| crystal | symmetry | system | theory | remark | result |
|---|---|---|---|---|---|
| BiInO8Ta2 | #2 | - | G0W0 with spin-orbit coupling | - | calculated Eg 4.70 eV |
| CN3Zr4 | #12 | - | DFT (r2SCAN) | - | density 7.06 g/cm³; energy above the convex hull of competing phases 1 meV per atom; cohesive energy (E_coh) 7.34 eV/atom; total DOS at the Fermi energy 0.30 per eV per atom |
| HgGa4As4Se | R3m | - | r2SCAN+rVV10 | - | a-axis lattice thermal conductivity at room temperature (r2SCAN, phonon BTE) 5.18 W/(m K); lattice thermal cond. κ_latt ∥ b (T = 300 K, r2SCAN, Boltzmann eq.) 5.18 W/(m K); c-axis lattice thermal conductivity at room temperature from the Boltzmann transport equation with r2SCAN 0.93 W/(m K); thermal-conductivity-weighted median phonon mean free path at room temperature from r2SCAN BTE calculations 18.4 nm; average LTC at room temperature excluding isotope scattering, from r2SCAN Boltzmann transport calculations 3.82 W/(m K); four-phonon (4ph) share of scattering among the phonons responsible for heat transport at room temperature from the Peierls–Boltzmann equation in r2SCAN 20.1 % |
| SmAl3Br12 | P3121 | - | r2SCAN+rVV10 | 4f moments left out | net magnetic moment μ 0.00 μ_B/atom |
| Ba2O(SeO4) | C2/m | - | r2SCAN0, of the electrons alone, at long wavelengths | - | birefringence δ 0.032; optical index n 1.679 |
| lanthanum tantalum oxynitride | #69 | - | r2SCANh | - | average volume per atom 13.1 Å³ per atom |
| ilmenite-type MnO3Zn | - | - | hybrid DFT (HSE06) | - | calculated Eg 3.35 eV |
| Bi2SbSe4(20-1) slab | #12 | - | r2SCAN+rVV10 | - | specific surface energy 0.27 J/m² |
| GeTh2(103) slab | #140 | - | DFT (r2SCAN) | - | specific surface energy 1.41 J/m² |
| CoFe3 | #123 | - | DFT (r2SCAN) | - | intermediate-to-maximum principal plasma frequency ratio 0.95; flat-surface absorptance averaged over the solar spectrum 39 %; T_vis (daylight, 10 nm thick film) 24 %; −Re(ε)/Im(ε) at a wavelength of 633 nm 0.04; optical reflectivity at a wavelength of 633 nm 53 %; ΔR between polarizations at 633 nm 2 points |
| Cd4S3Se | #160 | - | a calculation of effective masses (r2SCAN on HSE06's structure, without spin-orbit coupling) | - | energy separation between the highest and second-highest valence bands at the VBM k-point 0.00 eV |
| LiNi3O4 | #12 | start: r²SCAN+U | DFT (r2SCAN+U) | - | r²SCAN+U bandgap before the G₀W₀ correction 0.21 eV |
| MoO4Sn | #109 | - | HSEsol | - | calculated Eg 0.42 eV |
| TaMn2B4 | Immm | - | DFT (r2SCAN) | - | density 8.98 g/cm³; energy above the convex hull of competing phases -13 meV per atom; cohesive energy (E_coh) 6.17 eV/atom; total DOS at the Fermi energy 0.24 per eV per atom |
| Cu2GeHgSe2Te2(11-1) slab | #5 | - | DFT (r2SCAN) | - | specific surface energy 0.38 J/m² |
| BiCu2Y5 | #140 | - | DFT (r2SCAN) | - | average volume per atom 25.9 Å³ per atom |